a free-standing (-111) film of 6 cation layers cut from monoclinic (P21/c) ZrO2, bare, doped with 2 Nd for Zr and 1 O vacancy per 44 Å² cell, dopants in the outermost cation layer by r²SCAN on r²SCAN+rVV10 geometries (remark: the same calculation in r2SCAN+rVV10 missed its lab check) → Nd dopant segregation energy from the center of the film (negative favors segregation) -1.194 eV per Nd
free-standing (001) slab of polar orthorhombic (Pca21) Hf0.5Zr0.5O2 with 6 cation layers, polar axis c, Hf and Zr in alternate planes, 1×2 cell, with 2 × (OH⁻ added on the positive face and H⁺ added on the negative face), doped with 2 Nd for Hf and 1 O vacancy per 53 Å² cell, dopants in the outermost cation layer at the polarization's positive face by r²SCAN+rVV10 (remark: this method missed its lab check; includes a lasting rearrangement of the host; the doped film is only metastable with the dopants in the middle; includes a rearrangement of a face with the dopants in the middle) → Nd dopant segregation energy from the center of the film (negative favors segregation) -0.679 eV per Nd